crystal	case	method	remark	ΔE‡_elec(gas) contribution to ΔG‡ (25 °C) [kJ/mol]	solvation contribution to the Gibbs free energy of activation (implicit solvent, 25 °C) [kJ/mol]	zero-point energy contribution to the Gibbs free energy of activation at 25 °C [kJ/mol]	ΔH_therm contribution to ΔG‡(25 °C) [kJ/mol]	ΔG‡ − ΔH‡ at 25 °C (entropic term, −TΔS‡) [kJ/mol]
cleavage of the Si-Si bond in the silicon model cluster Si(SiH₃)₂(OH)-SiH₃ by HF assisted by a second HF in water	explicit solvation by 3 extra waters, 1 molar etchant in preassociated form, associative channel	ωB97M-V/SMD//B3LYP-D4	this method missed its lab check	69.5	-25.2	5.1	-0.7	55.7